First-principles data

orthorhombic Ba2CoO3 [Cmcm, #63]
functional: r²SCAN+U
magnetic moment per atom: 0.0 μ_B/atom

monoclinic F6LaRb3 [P2_1/c, #14]
functional: r²SCAN
magnetic moment per atom: 0.0 μ_B/atom